{"compound": "In₂ZrY", "space_group": "Fm-3m", "method": "HSE", "calculated band gap [eV]": 0.00}
{"compound": "K₂RbF₃", "space_group": "Immm", "method": "CAM-B3LYP", "calculated band gap [eV]": 10.15}